Computed values

| Formula | Case | Method | Remark | H passivation (binding) energy vs. interstitial H at 4.9 Å depth in GaN, E_F − E_VBM = 0 in GaN, positive if bound [eV] | Hydrogen binding energy (> 0 if bound) relative to the interstitial 4.9 Å within GaN, E_F at mid-gap of GaN [eV] | Energy to release H into an interstitial site 4.9 Å into GaN, Fermi level at the GaN conduction-band minimum [eV] |
|---|---|---|---|---|---|---|
| an N dangling bond (backed by three Ga) with added H near the interface of Si3N4 on the polar faces of GaN | 1.0 Å into the GaN from interface 2, the N face, (000-1), of GaN against Si3N4 | r2SCAN meta-GGA | one site in one model; a lower structure may be missing; not checked against measurements | 1.63 | 2.46 | 2.46 |